Computed values

BaSrCu2As2 (P-3m1) (on the lattice of BaSrPt2As2) was studied in r2SCAN+SOC, where its electronic DOS in a window of about ±0.2 eV centered on the Fermi energy equals 0.163 states/eV per atom.

CdGeNa2SSe3 (#8) was studied in HSE06 (remark: doubtful: it includes the strain energy of another functional's geometry), where its ΔE_mix vs. I-42m Na2CdGeSe4 and I-42m Na2CdGeS4 equals 1.767 meV atom⁻¹.

CoNi2Pt (#123) was studied in HSE06 (remark: doubtful: it relaxed to a cell whose proportions differ from the given one's by over 8%), where its bulk elastic modulus equals 165 GPa.

AuIn4Ni (#123) was studied in SevenNet-0 (machine-learned potential), where its elastic stiffness coefficient c44 equals 13.57 GPa, its ν (Hill average) equals 0.392, its aggregate compressional wave velocity VP equals 3.101 km/s, its polycrystalline transverse sound velocity equals 1.306 km/s and its ΘD (elastic) equals 156.4 K.

Within PBEsol, KS2Tl (#187) is found to have a formation energy of -0.60 eV/atom.

ZnP2 (zinc diphosphide) (#33) was studied in r2SCAN (remark: without LO-TO splitting), where its highest-frequency Γ mode without LO–TO splitting equals 474 cm-1.

Within LDA, AgAuPt2Zr8 (#139) (-2.4% biaxial strain in the (100) plane) is found to have a computed band gap of 0.00 eV.

WMo2S2Se4 (Cm) was studied in rVV10, where its orientationally averaged effective hole mass (harmonic average) equals 0.885 m_0, its G_Hill equals 32.25 GPa, its Young's modulus (Voigt–Reuss–Hill average) equals 80.20 GPa and its ν (Hill average) equals 0.243.

Ge2P3SbZn2 (#5) (-3.6% uniaxial strain along [010], other dimensions held) was studied in HSE06, where its computed band gap equals 1.37 eV.

Within HSE06, Co4ScZn (#216) (+4.5% uniaxial strain along [111]) is found to have a volume per atom of 13.8 Å^3/atom.

Al5Pt (#12) was studied in PBEsol (remark: without LO-TO splitting), where its highest-frequency Γ mode without LO–TO splitting equals 383 cm-1.

Within r2SCAN, Er2O2S (erbium oxysulfide) (#164) is found to have a net spin moment of 1.20 μB/atom.